DFT results

AcLaSb$_{4}$Th$_{2}$ (P2/m)
functional: r2SCAN+rVV10
intensity reflection coefficient at 450 nm: 39 %
intensity reflection coefficient at 550 nm: 37 %
intensity reflection coefficient at 633 nm: 33 %
intensity reflection coefficient at 650 nm: 32 %